Computed values

When Sn4PbS2Se3 (Imm2) is calculated with DFT (r2SCAN), the a-axis lattice constant is 4.186 Å, the unit cell dimension b is 5.985 Å, the cell length c is 21.61 Å, the ρ is 6.031 g/cm³, the mean distance to the closest neighbouring atom is 2.832 Å and the smallest first-neighbour distance of lead is 2.934 Å.

We ran DFT (PBEsol) on BaGa₂As₂O₇ (#155) and found that its mean atomic volume is 17.2 Å3/atom.

We ran HSE12 on hexagonal Fe₂Ge and found that its D(E) averaged from about 0.2 eV below to about 0.2 eV above E_F is 0.193 states/eV per atom, its DOS spin polarization near E_F is 11.97 % and its largest atomic spin magnetic moment is 3.236 Bohr magnetons.

When CuNbVO₆ (#1) is calculated with DFT (r2SCAN), the largest atomic spin magnetic moment is 0.640 Bohr magnetons.

We ran PET-OMat-S (machine-learned potential) on Zr₄GeSi (#97) and found that its K_0 is 122 GPa.

We ran HSE12s on 2H-gold (uniaxial strain ∥ [112̄0]: -0.5%) (remark: doubtful: the k-mesh, or the interpolation on it, may be too coarse) and found that its total energy per atom referenced to zero strain is -0.151 meV per atom and its uniaxial stress (+ tensile, − compressive) is 0.331 GPa.

We ran DFT (PBEsol) on magnesium orthosilicate (#164) (+1.5% (0001) biaxial strain) and found that its total energy per atom referenced to zero strain is 2.948 meV per atom and its average in-plane normal stress (+ tensile, − compressive) is 3.277 GPa.

We ran hybrid DFT (HSE06) on MgBeCd4Se2Te4 (C2) (remark: doubtful: it includes the strain energy of another functional's geometry) and found that its alloy formation enthalpy from the Imm2 parent compounds BeCd₂SeTe₂ and MgCd₂SeTe₂ is -10.92 meV per atom.

We ran r2SCAN+SOC on SrCaCl₂Br₂ (#2) (remark: doubtful: it includes the strain energy of another functional's geometry) and found that its E_form is -2.62 eV/atom.

When Ga₂C (#194) is calculated with PET-MAD-S 1.6 (machine-learned potential), the mean atomic volume is 13.8 Å3/atom.

We ran DFT (r2SCAN) on MnO (R3m) and found that its maximum phonon frequency at Γ (simulation cell) is 500.7 cm⁻¹ and its largest atomic spin magnetic moment is 4.044 Bohr magnetons. When MnO (Fm-3m) is measured, the ordered moment is 4.79 μB (for Mn).

We ran DFT (PBEsol) on RbCdIrBr4Cl2 (C2) and found that its computed minimum vertical band gap is 1.949 eV.